Simulation summary

1. monoclinic W<sub>4</sub>SeS<sub>2</sub>Te<sub>5</sub> (#8): DFT-HSE06 (remark: doubtful: it includes the strain energy of another functional's geometry) E<sub>mix</sub> (ref. W<sub>4</sub>Se<sub>3</sub>Te<sub>5</sub> and W<sub>4</sub>S<sub>3</sub>Te<sub>5</sub>, both Cm) 0.721 meV per atom
2. monoclinic W<sub>4</sub>Se<sub>2</sub>STe<sub>5</sub> (#8): optPBE-vdW (remark: doubtful: it includes the strain energy of another functional's geometry) E<sub>mix</sub> (ref. W<sub>4</sub>Se<sub>3</sub>Te<sub>5</sub> and W<sub>4</sub>S<sub>3</sub>Te<sub>5</sub>, both Cm) 1.620 meV per atom